Simulation summary

Compound; Space group; Case; Functional; Remark; Result
Cu2InAlSe4; I-42m; Co(Cu); r²SCAN with HSE06 band edges; further charges may be stable; emission linewidth at 300 K for hole capture by the 0 charge state 0.22 eV
3C-silicon carbide; F-43m; Ca(Si); HSE06 hybrid DFT; further charges may be stable; emission linewidth at 300 K for hole capture by the -1 charge state 0.41 eV
Mg2GaSbN4; Pmn21; Li on Mg's site; r²SCAN with HSE06 band edges; further charges may be stable; 300 K emission peak width (FWHM) for capture of a CBM electron by the 0 charge state 0.45 eV
corundum (aluminum oxide); -; H(O); r²SCAN with HSE06 band edges; further charges may be stable; emission linewidth at 300 K for hole capture by the 0 charge state 1.12 eV
GaAl2N3; Cc; Al vacancy, site 4a at 0 0.25 0.5; r²SCAN with HSE06 band edges; -; 300 K emission peak width (FWHM) for capture of a CBM electron by the -2 charge state 0.54 eV
o-hafnia; Pca21; Nb(Hf); r²SCAN with HSE06 band edges; -; emission linewidth at 300 K for hole capture by the 0 charge state 0.65 eV
CsTmZnSe3; Cmcm; V(Zn); r²SCAN+rVV10 with HSE06 band edges; further charges may be stable; 300 K emission peak width (FWHM) for capture of a CBM electron by the -1 charge state 0.42 eV
Bi2Se2S; Pnma; V(S); r²SCAN+rVV10 with HSE06 band edges; -; emission linewidth at 300 K for hole capture by the 0 charge state 0.36 eV
NbO(AsO4); P4/n; As on Nb's site; r²SCAN with HSE06 band edges; further charges may be stable; 300 K emission peak width (FWHM) for capture of a CBM electron by the +1 charge state 0.72 eV
CoNbO4; C2/m; Co(Nb); r²SCAN with HSE06 band edges; -; emission linewidth at 300 K for hole capture by the -2 charge state 0.45 eV
SbOF3; P-1; O(F), crystallographic site 2i, (x, y, z) = (0.23, 0.56, 0.52); r²SCAN+rVV10 with HSE06 band edges; further charges may be stable; 300 K emission peak width (FWHM) for capture of a CBM electron by the 0 charge state 0.78 eV
karrooite (MgTi2O5); Cmcm; Ti on Mg's site; r²SCAN with HSE06 band edges; further charges may be stable; emission linewidth at 300 K for hole capture by the +1 charge state 0.64 eV
LaSbS2Br2; P21/c; Eu(La), site multiplicity 4, Wyckoff letter e, coordinates 0.38 0.62 0.26; r²SCAN+rVV10 with HSE06 band edges; -; 300 K emission peak width (FWHM) for capture of a CBM electron by the 0 charge state 0.27 eV
yttrium oxytungstate (Y2WO6); P212121; Zr(Y), Wyckoff position 4a (0.02, 0.1, 0.47); r²SCAN with HSE06 band edges; further charges may be stable; emission linewidth at 300 K for hole capture by the 0 charge state 0.67 eV
MgGeSb2; I-42d; Sb(Ge); r²SCAN+rVV10 with HSE06 band edges; -; emission linewidth at 300 K for hole capture by the 0 charge state 0.19 eV
Mg3ZnO4; Cm; N(O), Wyckoff position 2a (0.3, 0, 0.3); r²SCAN with HSE06 band edges; -; emission linewidth at 300 K for hole capture by the -1 charge state 0.57 eV
Cd5OS4; I-4m2; N(O); r²SCAN with HSE06 band edges; -; emission linewidth at 300 K for hole capture by the -1 charge state 0.37 eV
defect chalcopyrite zinc aluminum telluride; -; vanadium substitutional on zinc; r²SCAN+rVV10 with HSE06 band edges; further charges may be stable; 300 K emission peak width (FWHM) for capture of a CBM electron by the +1 charge state 0.28 eV
YSc3O6; Ia-3; V(O); r²SCAN with HSE06 band edges; further charges may be stable; emission linewidth at 300 K for hole capture by the +1 charge state 0.68 eV
Zn2SnO4; P4122; N on O's site, site 8d at 0.26 0.48 0.99; r²SCAN with HSE06 band edges; -; emission linewidth at 300 K for hole capture by the -1 charge state 0.48 eV
InAl4Sb5; Imm2; Co(In); r²SCAN+rVV10 with HSE06 band edges; -; emission linewidth at 300 K for hole capture by the -2 charge state 0.19 eV
K7BaY2B15O30; R32; F(O), Wyckoff site 18f, x = 0.04, y = 0.15, z = 0.63; r²SCAN with HSE06 band edges; -; emission linewidth at 300 K for hole capture by the 0 charge state 1.14 eV
zirconium dioxide (ZrO2); Pca21; F(O), Wyckoff position 4a (0.13, 0.43, 0.36); HSE06 hybrid DFT; further charges may be stable; emission linewidth at 300 K for hole capture by the 0 charge state 0.64 eV
CaF2; Fm-3m; F vacancy; r²SCAN with HSE06 band edges; -; emission linewidth at 300 K for hole capture by the 0 charge state 0.79 eV